Q: What does ωB97M-V/SMD//B3LYP-D4 give for the aqueous cleavage of the Ta-O bond of TaO(OH)2-OTaO(OH)2 (a cluster model of Ta2O5) by acetic acid (3 further explicit waters, etchant at 1 mol/L, a path on which the metal first binds the new group) (remark: this method missed its lab check; the metal has fewer neighbors than in many solids, so may react far more easily than its film; the metal may hold too few waters; ωB97M-V's barriers on metals are below measured ones; forms with a further bridge, which can be much lower, were left out)?
A: The activation free energy at 25 °C (largest rise from the reactants or any earlier minimum) is 76.7 kJ/mol and the base-10 logarithm of the per-bond Eyring rate in s⁻¹ at 25 °C and an etchant concentration of 1 mol L⁻¹ is -0.6.

Q: What does HSE06 hybrid DFT give for O_i in low-density a-InGaZnO4 (ρ = 4.75 g/cm³) (at a site where it rests at charge 0 as a peroxide ion, with O bonded to Ga at 1.84 Å, and O bonded to Zn at 1.90 Å, In at 2.18 Å, Fermi level at the conduction band minimum, against ½O2) (remark: a learned potential made the glass; not checked against measurements, and a related check on crystals missed; one site in one model)?
A: The formation energy of the defect in the 0 charge state is 0.71 eV and the formation energy of the defect in the -2 charge state is -1.14 eV.